Task: estimate the hybrid DFT (HSE06) result for TiAgZnAl [Pmmm, no. 47] (remark: doubtful: it relaxed to a cell whose proportions differ from the given one's by over 8%).
Answer: calculated VBM–CBM gap 0.00 eV

Q: What does HISS give for TaW5 [Cmmm, no. 65]?
A: The lowest zone-center optical phonon frequency (negative if imaginary) is 161.6 1/cm.

Task: estimate the DFT (r2SCAN) result for 2H-GaP (+1.2% biaxial strain in the (10-10) plane).
Answer: elastic strain energy 3.387 meV atom⁻¹ and avg. in-plane stress (+ = tension) 2.319 GPa

Task: estimate the DFT (PBEsol) result for CsNaS [P-6m2, no. 187].
Answer: Debye temperature from elastic constants 184.4 K

Q: What does PBE0-1/3 give for Cu4In3GaO8 [P-3m1, no. 164]?
A: The calculated VBM–CBM gap is 3.21 eV.

Task: estimate the r²SCAN+SOC result for Ta5Sn [Cmmm, no. 65].
Answer: V/N 18.4 Å³ per atom

Task: estimate the DFT (r2SCAN) result for ZrRuAuZn [I-4m2, no. 119].
Answer: e-ph resistivity at 300 K (I ∥ ab) 38.74 uOhm cm, phonon-induced electrical resistivity in the c direction at 300 K 6.715 uOhm cm, dimensionless electron–phonon coupling λel-ph 0.278 and conduction-electron mean free path at 300 K 9.943 nm

Q: What does vdW-DF-cx give for TaNbTe2 [P-62m, no. 189]?
A: The DOS near EF (about ±0.4 eV) is 0.717 states/eV per atom.

Q: What does DFT (r2SCAN) give for PtGeSi [P-62m, no. 189] (remark: doubtful: it relaxed to a cell whose proportions differ from the given one's by over 8%)?
A: The DOS near EF (about ±0.2 eV) is 0.414 states/eV per atom.

Task: estimate the DFT (PBEsol) result for Tl2CdZnF6 [P4/mmm] (at 2 GPa) (remark: without LO-TO splitting).
Answer: highest phonon wavenumber at q = 0 (without LO–TO splitting) 511 1/cm

Q: What does hybrid DFT (HSE06) give for HfMoTi2Si4 [Pm]?
A: The calculated VBM–CBM gap is 0.00 eV.

Q: What does DFT (PBEsol) give for Sn2O3 [P2_1/c, no. 14] (remark: without LO-TO splitting)?
A: The highest phonon wavenumber at q = 0 (without LO–TO splitting) is 628 1/cm.

Task: estimate the r²SCAN+SOC result for SrCaCu2Ga2 [P-3m1, no. 164].
Answer: DOS near EF (about ±0.2 eV) 0.639 states/eV per atom

Q: What does MS0 give for Pb2Fe2OS2F2 [I4/mmm, no. 139]?
A: The magnetic moment per atom is 0.87 μ_B/atom.

Q: What does GFN1-xTB (tight binding) give for InGaAlSbP4 [Pm, no. 6]?
A: The V/N is 22.1 Å³ per atom.

Q: What does HISS give for CaNi3ZnAl [P2/m, no. 10] (remark: without LO-TO splitting)?
A: The highest phonon wavenumber at q = 0 (without LO–TO splitting) is 358 1/cm.

Q: What does DFT (PBEsol) give for Si7Sn [I-42m, no. 121]?
A: The lowest zone-center optical phonon frequency (negative if imaginary) is 101.6 1/cm, the lattice thermal conductivity (κxx + κyy + κzz)/3 at 300 K is 33.75 W/mK, the lattice contribution to the thermal conductivity normal to the c axis at 300 K is 35.52 W/mK, the phonon thermal conductivity along the c-axis at 300 K is 30.20 W/mK and the isotropic average of the lattice thermal conductivity tensor at 300 K in the absence of isotopic disorder is 36.23 W/mK.

Task: estimate the DFT (PBEsol) result for LiBC4P4 [P-43m, no. 215].
Answer: calculated direct band gap 3.024 eV

Task: estimate the DFT (PBEsol) result for CuBiSe2 [R3m, no. 160].
Answer: C11 85.68 GPa, C12 43.79 GPa, C13 4.08 GPa, C33 17.89 GPa and C44 -1.71 GPa

Task: estimate the LC-ωPBE result for Au2HgGeS2Te2 [C2, no. 5].
Answer: V/N 28.6 Å³ per atom

Task: estimate the DFT (PBEsol) result for HfTi2 [P6/mmm] (on the lattice of HfZr2).
Answer: DOS near EF (about ±0.2 eV) 1.069 states/eV per atom, ⟨vF⟩ 2.045 10⁵ m/s, isotropically averaged Drude plasma energy 2.293 eV, Drude plasma frequency for light polarized in the basal plane 2.336 eV, ħω_p,c 2.204 eV and direction-averaged resistivity scaling figure of merit (ρ0λ) 21.72 10⁻¹⁶ Ω m²

Q: What does hybrid DFT (HSE06) give for Sr2Ir2GaGe [P4mm, no. 99]?
A: The lowest zone-center optical phonon frequency (negative if imaginary) is 100.5 1/cm.

Task: estimate the DFT (LDA) result for ScVN2 [R-3m, no. 166].
Answer: calculated VBM–CBM gap 0.00 eV

Q: What does PET-OMat-S (machine-learned potential) give for AgY4Ga3 [P4/mmm, no. 123]?
A: The Hill-averaged shear modulus GH is 26.75 GPa, the E_Hill is 70.35 GPa, the C11 is 113.6 GPa, the C12 is 18.74 GPa, the C13 is 57.37 GPa and the C33 is 76.41 GPa.

Q: What does hybrid DFT (HSE06) give for Ag2Rh3Zn [P4/mmm, no. 123] (on the lattice of Ag2Cu3Zn)?
A: The calculated VBM–CBM gap is 0.00 eV.

Task: estimate the DD-RSH-CAM result for Rb3TlCl4 [I4/mmm, no. 139] (+1.5% biaxial strain in the (100) plane).
Answer: calculated VBM–CBM gap 6.61 eV

Task: estimate the DFT (PBEsol) result for NiB4 [R-3m, no. 166] (+1% biaxial strain in the (0001) plane).
Answer: lowest zone-center optical phonon frequency (negative if imaginary) 284.7 1/cm

Q: What does hybrid DFT (HSE06) give for Ag2InGaSeTe3 [P1, no. 1] (at 2 GPa)?
A: The maximum first-shell bond length around gallium is 2.614 Å and the (V − V0)/V0 is -4.039 %.

Task: estimate the DFT (PBEsol) result for In2AlP2As [Cm, no. 8] (remark: without LO-TO splitting).
Answer: highest phonon wavenumber at q = 0 (without LO–TO splitting) 414 1/cm

Task: estimate the PET-OMat-S (machine-learned potential) result for TiIr7 [Fm-3m, no. 225] (+1% biaxial strain in the (001) plane) (remark: without LO-TO splitting).
Answer: highest phonon wavenumber at q = 0 (without LO–TO splitting) 198 1/cm

Q: What does MACE-MPA-0 (machine-learned potential) give for Co2C [Pnnm, no. 58] (remark: without LO-TO splitting)?
A: The highest phonon wavenumber at q = 0 (without LO–TO splitting) is 501 1/cm.

Task: estimate the rVV10 result for Zr3Se2 [I4/mmm, no. 139].
Answer: C33 52.65 GPa, C44 32.56 GPa and ν_VRH 0.219